Task: estimate the r2SCAN meta-GGA result for amorphous Ti66Al23Hf11 oxide (remark: a learned potential made the glass).
Answer: static dielectric constant 22.857

Task: estimate the r2SCAN+rVV10 result for amorphous zinc tungsten indium oxide (W/(Zn+W+In) = 0.15, In/(Zn+W+In) = 0.07) (remark: a learned potential made the glass).
Answer: density 6.233 g/cm³, Young's modulus 83.585 GPa, mean coordination of the cations 4.517, mean bond length 1.980 Å and formation energy -1.759 eV/atom

Task: estimate the r2SCAN+D3 result for amorphous Ga–As–S (13 at.% Ga, 22 at.% As and 65 at.% S) (remark: a learned potential made the glass).
Answer: formation energy -0.226 eV/atom

Task: estimate the HSE06 hybrid DFT result for silicon substituting for oxygen in amorphous AlO (atomic ratio Al:O = 40:60) (mean of the individual site values) (remark: this method failed its lab check; a learned potential made the glass).
Answer: transition level above valence band (-1/-2) 4.45 eV, transition level below conduction band (-1/-2) 1.01 eV, transition level above valence band (+2/0) 3.68 eV, transition level below conduction band (+2/0) 1.78 eV, transition level above valence band (0/-2) 4.78 eV and transition level below conduction band (0/-2) 0.68 eV

Task: estimate the r2SCAN meta-GGA result for interstitial C in amorphous Y2O3 (mean over sites, Fermi level at the valence band's top, against graphite) (remark: the same calculation in HSE06 failed its lab check; a learned potential made the glass).
Answer: formation energy (charge +4) -5.17 eV, formation energy (charge +3) -2.66 eV, formation energy (charge +2) -1.60 eV, formation energy (charge +1) 1.25 eV, formation energy (charge 0) 4.15 eV and formation energy (charge -1) 6.69 eV

Task: estimate the HSE06 hybrid DFT result for chlorine at an interstitial site in amorphous AlNO (atomic ratio Al:N:O = 42.9:14.3:42.9) (site-averaged, E_F at the VBM, chemical potential referenced to molecular Cl₂) (remark: this method failed its lab check in oxides; a learned potential made the glass).
Answer: formation energy (charge 0) 1.76 eV and formation energy (charge -1) 3.01 eV

Task: estimate the r2SCAN+rVV10 result for amorphous Zn-doped In₂O₃ (15 cation % Zn) (remark: a learned potential made the glass).
Answer: harmonic heat capacity (100 K) 0.173 J/(g K), harmonic heat capacity (150 K) 0.247 J/(g K), harmonic heat capacity (200 K) 0.304 J/(g K), harmonic heat capacity (250 K) 0.344 J/(g K), harmonic heat capacity (300 K) 0.372 J/(g K) and harmonic heat capacity (400 K) 0.406 J/(g K)

Task: estimate the r2SCAN meta-GGA result for amorphous TiSiWOx (Ti:Si:W = 75:13:12) (remark: a learned potential made the glass).
Answer: static dielectric constant 19.812